According to r2SCAN+rVV10, CsPd3Bi2 (R-3m) has a volume of 28.0 Å³ per atom. At the r²SCAN level, ReAlSi (P4/mmm) shows a volume of 13.4 Å³ per atom.